Computed values

(011)-oriented GaTh2Hf3N3 surface [Cmcm, #63] by r2SCAN => E_vac − EF 3.21 eV
(11-20)-oriented ScSn2 surface [P6222, #180] by r2SCAN => E_vac − EF 3.75 eV